Calculated properties

transition state of nitrogen in-diffusion at the Ni–Si-terminated NiSi(111) surface, axes b < a < c, 1.3 N atoms/nm², between its most stable site up to 2.15 Å deep and that 2.15 to 4.3 Å deep by rev-vdW-DF2 (remark: a whole plane shifted sideways, so it may depend on the slab's size) => largest displacement of a host atom 0.97 Å, strain energy of the host lattice 1.54 eV
P adsorbed on W(110), 1.8 P atoms per nm², energetically preferred site by rev-vdW-DF2 => largest displacement of a host atom 0.09 Å, strain energy of the host lattice 0.15 eV
atomic O on the Si-terminated MnP-type RhSi(011) surface, axes b < a < c, 1.3 O atoms/nm², most stable site by rev-vdW-DF2 => largest displacement of a host atom 0.22 Å, strain energy of the host lattice 0.26 eV
transition state for N penetration into the Si-terminated IrSi(011) surface, axes b < a < c, 1.3 N atoms/nm², between its most stable site up to 2.15 Å deep and that 2.15 to 4.3 Å deep by rev-vdW-DF2 (remark: a whole plane shifted sideways, so it may depend on the slab's size) => largest displacement of a host atom 0.87 Å, strain energy of the host lattice 2.13 eV